Calculated properties

crystal, system, functional, remark, isotropic ¹⁷⁷Hf hyperfine coupling a [MHz], axial ¹⁷⁷Hf hyperfine coupling b (A∥ = a + 2b) [MHz]
baddeleyite-type HfO₂, "nickel at an interstitial site, charge -1, spin 1/2, about C1 symmetry, nucleus: Hf with 7 O at 2.10 to 2.29 Å and 1 Ni at 2.61 Å, 2.61 Å from the atom with the most spin", DFT-HSE06, "hardly checked against measurements for such a metal; this charge is never the stable one; the orbital term is left out, and may be large; the isotropic part lacks core polarization", -17.5, 0.71